Q: What does r2SCAN on HSE06 geometries give for a Cu–Ca defect pair (Cu_i–Ca_Al) in alpha-alumina (R-3c) (charge -1, spin 1/2, about C3 symmetry, nucleus: Ca with 9 O at 2.04 to 2.80 Å, part of the defect, 2.7 Å from the atom with the most spin) (remark: this charge is never the stable one)?
A: The ⁴³Ca quadrupolar coupling constant CQ is -8.76 MHz and the ∫(ρ↑ − ρ↓) dV over the atom's Voronoi cell is 0.000 electrons.

Q: What does PBEsol on HSE06 geometries give for Ca on Ga's site next to interstitial F in wurtzite GaN (P63mc) (charge -1, spin 1/2, about C1 symmetry, nucleus: Ca with 1 F at 2.19 Å and 4 N at 2.22 to 2.40 Å, part of the defect, 2.4 Å from the atom with the most spin) (remark: the sign means little, as η is near 1)?
A: The ⁴³Ca quadrupolar coupling constant CQ is 3.53 MHz.

Task: estimate the r2SCAN on HSE06 geometries result for a Zn–Ca defect pair (Zn_Al–Ca_Al) in wurtzite aluminum nitride (charge 0, spin 1, about C1 symmetry, nucleus: Ca with 5 N at 2.17 to 2.82 Å, part of the defect, 2.23 Å from the atom with the most spin).
Answer: ⁴³Ca quadrupolar coupling constant CQ -3.03 MHz and ∫(ρ↑ − ρ↓) dV over the atom's Voronoi cell 0.079 electrons